Formula; System; Theory; Remark; Result
amorphous In-Ga-Zn oxide (In:Ga:Zn = 1:1:2); "O atom (of a hydroxyl; neighbours Zn at 1.97 Å (which has 6 O), Ga at 2.17 Å (5 O), In at 2.22 Å (5 O); H at 1.000 Å; 1.0 Å from the defect) at interstitial H (charge -1; as a hydroxyl; nearest metals Zn at 2.5 Å, Zn at 2.5 Å, Zn at 2.6 Å, Ga at 2.7 Å and In at 2.8 Å)"; r2SCAN; "such values missed their lab check; a learned potential made the glass; metals trap two of the electrons, and in HSE06 such forms are almost never as stable as charge +1; includes a lasting rearrangement of the glass"; "¹⁷O quadrupole coupling constant (C_Q) -4.62 MHz; asymmetry parameter η of the electric field gradient tensor 0.53"
unsupported 12-cation-layer slab model of the (10-10) surface of α-Al₂O₃ (corundum, R-3c); reference cell for hkl: 4.8 × 4.8 × 13.0 Å, adsorbate loading per face: 6 H₂O per 62 Å²; r2SCAN+rVV10; not checked against measurements; "avg. cation Bader charge, cation layer no. 1 from surface, avg. of both faces 2.52 e; avg. cation Bader charge, cation layer no. 2 from surface, avg. of both faces 2.52 e; avg. cation Bader charge, cation layer no. 3 from surface, avg. of both faces 2.52 e; avg. cation Bader charge, cation layer no. 4 from surface, avg. of both faces 2.52 e; avg. cation Bader charge, cation layer no. 5 from surface, avg. of both faces 2.52 e; avg. cation Bader charge, cation layer no. 6 from surface, avg. of both faces 2.52 e"